reduced-density amorphous InGaZnO4 (ρ = 5.24 g cm⁻³), O atom (bonded to 1 In, 1 Ga and 2 Zn at 1.87 to 2.21 Å), pristine, quenched model 2 by r2SCAN with semicore states (remark: such values missed their lab check; a learned potential made the glass) → quadrupole coupling C_Q of ¹⁷O 3.27 MHz